{"formula": "vacant O site near the amorphous Al2O3/monolayer WSe2 interface", "case": "1.7 Å into the a-Al2O3 from interface 1", "xc": "r²SCAN+rVV10", "remark": "one site in one model; a metastable level in HSE06; a lower structure may be missing; the same calculation in HSE06 missed its lab check", "CTL (+2/+1) referenced to the VBM of single-layer WSe2 [eV]": 0.01}